DFT results

## wurtzite-derived zinc silicon nitride, temperature: 300, grain: 20
r2SCAN results
phonon thermal conductivity along the c axis at room temperature from r2SCAN Boltzmann transport calculations: 62.85 W/(m K)